With optB88-vdW, we obtain for SnTeH2 (R-3m) a density of states within about 0.2 eV of the Fermi energy of 0.383 states/eV per atom.
With r2SCAN+SOC, we obtain for Al3V2Nb (C2/m) a theoretical bandgap of 0.0 eV.